First-principles data

Compound  Space group  Case  Functional  Remark  Result
gaseous Mo(O2CH)3⁺  -  triplet, cation of: tris(formato)molybdenum  PBE0-D3(BJ)//ωB97X-D3(BJ)  the singlet is spin-contaminated, so the true gap is probably about twice this  electronic energy of the singlet relative to the triplet 0.39 eV
a-SiO2 with an OH site density of 4.1 sites/nm²  -  tricarbonyl(1,3-cyclohexadiene)ruthenium adsorbed on a full inhibitor layer of (dimethylamino)trimethylsilane (bound by SiMe3(NMe2) + H* → SiC3H9* + C2H7N; 2.8 per nm²), less one molecule per cell,, 1.45 nm² surface unit cell  HSE06-D3(BJ)//r2SCAN+rVV10  not checked against measurements; one patch of a glass that a learned potential made; the slab has a lower form  molecular adsorption energy (negative if bound) -0.73 eV
amorphous indium gallium zinc oxide with an atomic ratio of In:Ga:Zn = 2:1:1  -  Ga atom (bonded to 4 O; 3.66 Å from the defect) at interstitial H (charge +1; as a hydroxyl; nearest metals In at 2.4 Å, In at 2.5 Å, Ga at 2.6 Å, In at 2.8 Å and In at 3.0 Å)  HSE06 on r2SCAN geometries  such values missed their lab check; a learned potential made the glass  quadrupole coupling C_Q of ⁷¹Ga 22.6 MHz
Cu  Fm-3m  Al-Cl pair (Al on Cu's site and Cl on Cu's site), 108-site supercell, 5.10 Å apart, on lattice sites 5.05 Å apart, sharing 1 host neighbour  PBEsol on rescaled r2SCAN geometries  the same calculation in r2SCAN missed its lab check on indium's pairs in Cu and Ag  binding energy (positive if they attract) 0.013 eV